First-principles data

When Zr3VN4 (Pm-3m, #221) (+1% biaxial strain in the (001) plane, other dimensions held) is calculated with RPBE, the magnetic moment per atom is 0.0 μB per atom.
When Ag2MnN2 (P-3m1, #164) is calculated with r²SCAN, the magnetic moment per atom is 0.5 μB per atom.
When Mn2IrCo (C2/m, #12) (+1% biaxial strain in the (001) plane) is calculated with PBEsol (remark: not the ground state; doubtful), the magnetic moment per atom is 0.2 μB per atom.
When NaLiMn4S8 (F-43m, #216) (+1% biaxial strain in the (110) plane, other dimensions held) is calculated with PBEsol, the magnetic moment per atom is 0.7 μB per atom.
We ran PBE+U on K2Mn4O7 (P-31m, #162) and found that its magnetic moment per atom is 1.2 μB per atom.
When Sr2RuSnO6 (I4/m) is calculated with PBE, the magnetic moment per atom is 0.2 μB per atom.
We ran r²SCAN on CsK2Mn3F9 (P63/mmc) and found that its magnetic moment per atom is 0.0 μB per atom.
When Mn2Fe3Co3 (Pmm2) (+1.2% uniaxial strain along [100]) is calculated with PBEsol (remark: doubtful), the magnetic moment per atom is 0.3 μB per atom.
We ran PBE+U on AgCr11O17 (R3m) and found that its magnetic moment per atom is 1.1 μB per atom.
We ran r²SCAN on MnCoNi6 (R-3m, #166) (at 16 GPa) and found that its magnetic moment per atom is 1.1 μB per atom.
We ran r²SCAN on V2Ir2O7 (Fd-3m, #227) and found that its magnetic moment per atom is 0.4 μB per atom.
We ran PW91 on BaNi2V2O8 (R-3, #148) and found that its magnetic moment per atom is 0.0 μB per atom.